{"formula": "YbIr6Si4", "sg": "P-6m2", "xc": "r2SCAN meta-GGA", "Yb-site μ_spin magnitude (incl. SOC) [Bohr magnetons]": 0.28}
{"formula": "Mg2MoGa3", "sg": "Cmcm", "xc": "r2SCAN meta-GGA", "avg. Bader charge (Mg) [e]": 1.56, "avg. Bader charge (Mo) [e]": -0.77, "avg. Bader charge (Ga) [e]": -0.78}
{"formula": "orthorhombic Y4PSe3", "sg": "Cmmm", "xc": "r2SCAN meta-GGA", "λ at the reflectance dip [nm]": 500, "R at the reflectance dip [%]": 10}
{"formula": "orthorhombic Sc2ZrPt", "sg": "Cmcm", "xc": "r2SCAN meta-GGA", "NN Sc–Pt separation [angstrom]": 2.72, "NN Zr–Pt separation [angstrom]": 2.79}
{"formula": "CsRb2CrCl8", "sg": "P2/m", "xc": "r2SCAN+U+rVV10", "NN Cr–Cl separation [angstrom]": 2.32, "Cl–Cl nearest-neighbor distance [angstrom]": 2.59, "NN Rb–Cl separation [angstrom]": 3.19, "NN Cs–Cl separation [angstrom]": 3.67}
{"formula": "monoclinic C14H12Cl3N5Os", "sg": "C2/c", "xc": "r2SCAN+rVV10", "E_hull [meV per atom]": 299, "cohesion energy [eV per atom]": 4.99, "crystallographic density Dx [g/cm^3]": 2.30, "formation energy with SOC [eV per atom]": -0.066}
{"formula": "tetragonal TiNiPt2", "sg": "P4/mmm", "xc": "r2SCAN meta-GGA", "bulk modulus [GPa]": 243}
{"formula": "cubic potassium hexachlorotechnetate", "sg": "Fm-3m", "xc": "r2SCAN+rVV10 shifted to the HSE06 gap", "long-wavelength index of refraction": 1.90, "electronic part of the relative permittivity (εel)": 3.60, "refractive index at a wavelength of 589 nm": 1.97, "constringence": 16, "threshold energy for direct absorption of 1 per micrometer [eV]": 3.47, "calculated absorption onset relative to the band gap [eV]": 0.44}
{"formula": "trigonal BaTi(PO4)2", "sg": "P-3m1", "xc": "r2SCAN + spin-orbit coupling", "energy separation of the spin-split valence bands [meV]": 0.00, "linear-in-k valence-band spin-splitting parameter [eV Å]": 0.00, "conduction-electron spin splitting [meV]": 0.00, "coefficient α of the linear-in-k spin splitting in the conduction band [eV Å]": 0.00}
{"formula": "Hf4AuZnC2", "sg": "P-6m2", "xc": "r2SCAN meta-GGA", "heat of formation [eV per atom]": -0.69}
{"formula": "LaAgSn2", "sg": "Cmcm", "xc": "r2SCAN meta-GGA", "average Bader volume of La [Å3]": 25.8, "average Bader volume of Ag [Å3]": 22.9, "average Bader volume of Sn [Å3]": 29.1}
{"formula": "tetragonal NbV2In", "sg": "P4/mmm", "xc": "r2SCAN meta-GGA", "perceptual lightness L*": 78, "a* coordinate in CIELAB color space": 0.00, "CIELAB b*": -1, "C* value in CIELAB color space": 1}